amorphous Si51Mg40Ta9 oxide
functional: DFT (r2SCAN)
remark: a learned potential made the glass
formation energy per atom (ΔEf): -2.918 eV/atom

amorphous Ge10Sb10Te58Se22 (at.%)
functional: r2SCAN+rVV10
remark: a learned potential made the glass
density: 5.335 g/cm3
elastic modulus (E): 18.7 GPa
average coordination number: 2.42
average bond distance: 2.687 Å
formation energy per atom (E_form): -0.000701 eV/atom

amorphous Sb23Ga17Se60
functional: r2SCAN with HSE06's shift
remark: a learned potential made the glass
refractive index at 1550 nm: 2.934

amorphous Si71Al17Ge12 oxide
functional: r2SCAN+rVV10
remark: a learned potential made the glass
density: 2.426 g/cm3
elastic modulus (E): 62.7 GPa
average cation coordination: 4.00
average bond distance: 1.654 Å
formation energy per atom (E_form): -2.83 eV/atom

amorphous Ge37Sb14Te39Se10 (at.%)
functional: r2SCAN with HSE06's shift
remark: a learned potential made the glass
refractive index at 1550 nm: 4.737

amorphous (HfO2)0.7(TiO2)0.24(SrO)0.06
functional: DFT (r2SCAN)
remark: a learned potential made the glass
dielectric constant κ (static): 21.4

amorphous Sn5Se83S12 (at.%)
functional: r2SCAN with HSE06's shift
remark: a learned potential made the glass
refractive index at 1550 nm: 2.601

amorphous Hf80Mg20 oxide
functional: r2SCAN with HSE06's shift
remark: a learned potential made the glass
computed Tauc optical gap: 5.60 eV
refractive index at 633 nm: 2.049

amorphous (MgO)0.5(SiO2)0.413(Sc2O3)0.087
functional: DFT (r2SCAN)
remark: a learned potential made the glass
formation energy per atom (ΔEf): -3.062 eV/atom

amorphous In19Ge24Te51S6 (at.%)
functional: r2SCAN with HSE06's shift
remark: a learned potential made the glass
refractive index at 1550 nm: 4.142

amorphous (SiO2)0.795(B2O3)0.175(Al2O3)0.03
functional: r2SCAN+rVV10
remark: a learned potential made the glass
density: 2.149 g/cm3
elastic modulus (E): 49.2 GPa
average cation coordination: 3.71
average bond distance: 1.564 Å
formation energy per atom (E_form): -2.87 eV/atom

amorphous As20Te42Se18S20 (at.%)
functional: DFT (r2SCAN)
remark: a learned potential made the glass
dielectric constant κ (static): 19.2